DFT results

crystal; symmetry; functional; remark; formation energy [eV per atom]
Sc₄AsSe₃; Cmmm, #65; DFT (LDA); doubtful: it includes the strain energy of another functional's geometry; -1.67
In₄B₂P₃As₃; P3m1, #156; GAM; -; 0.31